DFT results

In experiments on unstrained MnB2 (P6/mmm), the ordered moment is 2.6 μB (for Mn, 77 K). We ran PBE on MnB2 (manganese diboride) (P6/mmm) ((0001) biaxial strain, ε = -0.8%) and found that its DOS within ~0.4 eV of EF is 0.259 states/eV per atom and its largest atomic spin magnetic moment is 2.208 Bohr magnetons.